| Crystal | Case | Theory | Remark | Result |
|---|---|---|---|---|
| the aqueous cleavage of the Ge-Ge bond of GeH2(GeH3)-GeH3 (a cluster model of germanium) by water | 2 further explicit waters, in pure water, direct path with no adduct | ωB97M-V/SMD//B3LYP-D4 | this method missed its lab check; the change with temperature is unreliable; ωB97M-V's barriers for Ge and SiGe are far above those from measured etch rates | free energy of activation ΔG_act (80 °C, max. rise from reactants or any prior minimum) 184.1 kJ/mol; log10 of the pseudo-first-order Eyring rate constant per bond in s⁻¹ at 80 °C in pure water -14.4; free energy of activation ΔG_act (160 °C, max. rise from reactants or any prior minimum) 196.8 kJ/mol; log10 of the pseudo-first-order Eyring rate constant per bond in s⁻¹ at 160 °C in pure water -10.8 |
| wet-etch step in which aqueous HF2⁻ breaks the Ge-O bond of the GeO2 cluster model Ge(OH)3-OGe(OH)3 | 6 added explicit waters, c(etchant) = 1 mol/L, along the associative path | ωB97M-V/SMD//B3LYP-D4 | this method missed its lab check; the change with temperature is unreliable | free energy of activation ΔG_act (80 °C, max. rise from reactants or any prior minimum) 35.0 kJ/mol; log10 of the reaction rate per bond in 1/s from the Eyring equation at 80 °C with 1 M etchant 7.7 |
| silicon–silicon bond cleavage of Si(OH)3–SiH2CH3 by HF2⁻ in water, modelling carbon-doped silicon | 3 added explicit waters, c(etchant) = 1 mol/L, along the associative path | ωB97M-V/SMD//B3LYP-D4 | this method missed its lab check; the change with temperature is unreliable | free energy of activation ΔG_act (80 °C, max. rise from reactants or any prior minimum) 95.7 kJ/mol; log10 of the reaction rate per bond in 1/s from the Eyring equation at 80 °C with 1 M etchant -1.3 |
| wet HF etch of the Si-O bond of SiF3-OAl(OH)3⁻ (Al-silicate cluster) | 3 added explicit waters, c(etchant) = 1 mol/L, along the associative path | ωB97M-V/SMD//B3LYP-D4 | this method missed its lab check; the change with temperature is unreliable; the metal has fewer neighbors than in many solids, so may react far more easily than its film; the metal may hold too few waters; forms with a further bridge, which can be much lower, were left out | free energy of activation ΔG_act (80 °C, max. rise from reactants or any prior minimum) 31.9 kJ/mol; log10 of the reaction rate per bond in 1/s from the Eyring equation at 80 °C with 1 M etchant 8.1 |
| the aqueous cleavage of the Si-N bond of Si(CH3)3-NHSiH3 (a cluster model of SiCN) by two HF | 3 further explicit waters, etchant at 1 mol/L, its parts already together, associative path | ωB97M-V/SMD//B3LYP-D4 | this method missed its lab check; the change with temperature is unreliable; ωB97M-V's Si-N barriers are far below those from measured etch rates | free energy of activation ΔG_act (80 °C, max. rise from reactants or any prior minimum) 41.3 kJ/mol; log10(k_Eyring/s⁻¹) per bond at 80 °C with 1 mol/L pre-associated etchant 6.8 |
| wet-etch step in which aqueous HF2⁻ breaks the Si-O bond of the SiO2 cluster model Si(OSiH3)(OH)2-OSiH3 | 4 added explicit waters, c(etchant) = 1 mol/L, along the associative path | ωB97M-V/SMD//B3LYP-D4 | this method missed its lab check; the change with temperature is unreliable | free energy of activation ΔG_act (80 °C, max. rise from reactants or any prior minimum) 55.1 kJ/mol; log10 of the reaction rate per bond in 1/s from the Eyring equation at 80 °C with 1 M etchant 4.7 |
| acidic In–P hydrolysis (cluster: In(OH)2(H2O)-PH2, model for: InP, etchant: aq. H3O⁺) | 1 M etchant, no further explicit water, hydrolysis | ωB97M-V/SMD//B3LYP-D4 | this method missed its lab check; the change with temperature is unreliable; the metal has fewer neighbors than in many solids, so may react far more easily than its film; the metal may hold too few waters; with so few waters the barrier may be far off; ωB97M-V's barriers on metals are below measured ones | free energy of activation ΔG_act (80 °C, max. rise from reactants or any prior minimum) 118.8 kJ/mol; log10 of the reaction rate per bond in 1/s from the Eyring equation at 80 °C with 1 M etchant -4.7; free energy of activation ΔG_act (160 °C, max. rise from reactants or any prior minimum) 121.4 kJ/mol; log10 of the reaction rate per bond in 1/s from the Eyring equation at 160 °C with 1 M etchant -1.7 |
| oxidative attack of H2O2 together with HF on the Si–Si bond of the silicon model cluster Si(SiH3)2F-SiH3 in water | 3 additional explicit water molecules, 1 M preassociated etchant, stepwise oxidation | ωB97M-V/SMD//B3LYP-D4 | this method missed its lab check; the change with temperature is unreliable | free energy of activation ΔG_act (80 °C, max. rise from reactants or any prior minimum) 98.1 kJ/mol; log10(k_Eyring/s⁻¹) per bond at 80 °C with 1 mol/L pre-associated etchant -1.6 |
| aqueous cleavage of the Si-O bond of Si(OH)2F-OH by HO2⁻ (keeping its O-O bond) | 3 added explicit waters, c(etchant) = 1 mol/L, along the associative path | ωB97M-V/SMD//B3LYP-D4 | this method missed its lab check; the change with temperature is unreliable | free energy of activation ΔG_act (80 °C, max. rise from reactants or any prior minimum) 58.4 kJ/mol; log10 of the reaction rate per bond in 1/s from the Eyring equation at 80 °C with 1 M etchant 4.2 |
| Si–Si bond cleavage by water in the Si cluster model SiH2(SiH3)-SiH3 in the aqueous phase | microsolvated with 1 extra H2O, in neat H2O, adduct-free direct route | ωB97M-V/SMD//B3LYP-D4 | this method missed its lab check; the change with temperature is unreliable | free energy of activation ΔG_act (80 °C, max. rise from reactants or any prior minimum) 165.8 kJ/mol; log10 of the pseudo-first-order Eyring rate constant per bond in s⁻¹ at 80 °C in pure water -11.7; free energy of activation ΔG_act (160 °C, max. rise from reactants or any prior minimum) 176.5 kJ/mol; log10 of the pseudo-first-order Eyring rate constant per bond in s⁻¹ at 160 °C in pure water -8.3 |
| aqueous oxidation of the Si-H bond of Si-H at a corner of a ten-atom cage cut from silicon and capped with H, as on a (111) face (a cluster model of silicon) by H2O2 with HCl | 3 more explicit waters, c(etchant) = 1 mol/L, etchant preassembled, oxidation in one step | ωB97M-V/SMD//B3LYP-D4 | this method missed its lab check; the change with temperature is unreliable; B3LYP-D4 and ωB97M-V disagree, so the saddle may be misplaced; probably too high, as this functional overestimates saddles with a long O-O bond | free energy of activation ΔG_act (80 °C, max. rise from reactants or any prior minimum) 149.4 kJ/mol; log10(k_Eyring/s⁻¹) per bond at 80 °C with 1 mol/L pre-associated etchant -9.2 |
| cleavage of the Si–C bond in Si(OH)2F-CH3, a molecular model of low-k organosilicate glass, by aqueous HF + H3O⁺ | 1 M pre-complexed etchant, +3 explicit H2O, associative route | ωB97M-V/SMD//B3LYP-D4 | this method missed its lab check; the change with temperature is unreliable | free energy of activation ΔG_act (80 °C, max. rise from reactants or any prior minimum) 161.1 kJ/mol; log10(k_Eyring/s⁻¹) per bond at 80 °C with 1 mol/L pre-associated etchant -11.0 |
| the aqueous cleavage of the Al-As bond of Al(OH)2(H2O)-AsH2 (a cluster model of AlAs) by water | 3 further explicit waters, in pure water, hydrolysis | ωB97M-V/SMD//B3LYP-D4 | this method missed its lab check; the change with temperature is unreliable; the metal has fewer neighbors than in many solids, so may react far more easily than its film; the metal may hold too few waters; ωB97M-V's barriers on metals are below measured ones | free energy of activation ΔG_act (80 °C, max. rise from reactants or any prior minimum) 37.4 kJ/mol; log10 of the pseudo-first-order Eyring rate constant per bond in s⁻¹ at 80 °C in pure water 7.3; free energy of activation ΔG_act (160 °C, max. rise from reactants or any prior minimum) 49.5 kJ/mol; log10 of the pseudo-first-order Eyring rate constant per bond in s⁻¹ at 160 °C in pure water 7.0 |
| wet-etch step in which aqueous HF2⁻ breaks the Si-N bond of the SiCN cluster model SiF3-NHCH3 | 3 added explicit waters, c(etchant) = 1 mol/L, along the associative path | ωB97M-V/SMD//B3LYP-D4 | this method missed its lab check; the change with temperature is unreliable; ωB97M-V's Si-N barriers are far below those from measured etch rates | free energy of activation ΔG_act (80 °C, max. rise from reactants or any prior minimum) 58.9 kJ/mol; log10 of the reaction rate per bond in 1/s from the Eyring equation at 80 °C with 1 M etchant 4.2 |
| the aqueous cleavage of the Al-As bond of AlCl2(H2O)-AsH2 (a cluster model of AlAs) by H3PO4 | 3 further explicit waters, etchant at 1 mol/L, a path on which the metal first binds the new group | ωB97M-V/SMD//B3LYP-D4 | this method missed its lab check; the change with temperature is unreliable; the metal has fewer neighbors than in many solids, so may react far more easily than its film; the metal may hold too few waters; ωB97M-V's barriers on metals are below measured ones | free energy of activation ΔG_act (80 °C, max. rise from reactants or any prior minimum) 52.5 kJ/mol; log10 of the reaction rate per bond in 1/s from the Eyring equation at 80 °C with 1 M etchant 5.1; free energy of activation ΔG_act (160 °C, max. rise from reactants or any prior minimum) 54.5 kJ/mol; log10 of the reaction rate per bond in 1/s from the Eyring equation at 160 °C with 1 M etchant 6.4 |
| aqueous-phase H2SO5 oxidation of the Ge-H bond in GeH3-H | 3 more explicit waters, c(etchant) = 1 mol/L, etchant preassembled, oxidation in one step | ωB97M-V/SMD//B3LYP-D4 | this method missed its lab check; the change with temperature is unreliable; B3LYP-D4 and ωB97M-V disagree, so the saddle may be misplaced; probably too high, as this functional overestimates saddles with a long O-O bond; ωB97M-V's barriers for Ge and SiGe are far above those from measured etch rates | free energy of activation ΔG_act (80 °C, max. rise from reactants or any prior minimum) 139.3 kJ/mol; log10(k_Eyring/s⁻¹) per bond at 80 °C with 1 mol/L pre-associated etchant -7.7; free energy of activation ΔG_act (130 °C, max. rise from reactants or any prior minimum) 145.8 kJ/mol; log10(k_Eyring/s⁻¹) per bond at 130 °C with 1 mol/L pre-associated etchant -6.0 |